Calculated properties

We ran r2SCAN on amorphous La72Ti18Hf10 oxide (remark: a learned potential made the glass) and found that its static dielectric constant is 22.8. We ran r2SCAN on amorphous Hf77La18Ba5 oxide (remark: a learned potential made the glass) and found that its static dielectric constant is 19.3. When a-ZnO–GeO2–WO3–In2O3 (55.7 mol% ZnO, 20.6 mol% GeO2, 20.6 mol% WO3, 3.1 mol% In2O3) is calculated with r²SCAN+rVV10 (remark: a learned potential made the glass), the density is 5.761 g/cm³, the Young's modulus is 69.8 GPa, the mean coordination of the cations is 4.54, the mean bond length is 1.923 Å and the formation energy is -1.85 eV/atom. When Fe56Co24P20 metallic glass (at.%) is calculated with r2SCAN (remark: a learned potential made the glass), the density is 7.401 g/cm³, the mean coordination is 12.3, the mean bond length is 2.542 Å and the formation energy is -0.122 eV/atom.